Computed values

| Crystal | Space group | Case | Method | Result |
|---|---|---|---|---|
| Hf2Zr2TiN5 | Immm | -3% biaxial strain in the (010) plane | PBEsol | longest center-to-vertex distance in the Ti coordination polyhedron 2.266 angstrom; out-of-plane strain ε⊥ for the (010) orientation 1.265 % |
| CdHgTe2 | P3m1 | - | LDA | cell volume per atom 33.4 A^3/atom |
| SnSSe | P3m1 | +1.6% (0001) biaxial strain | PBE+D3(BJ) | E_strained − E_unstrained 4.687 meV atom⁻¹; ⟨σ∥⟩ (tension positive) 1.997 GPa |
| MgPbSe₂ | P3m1 | - | PBE | ΔEf -0.79 eV atom⁻¹ |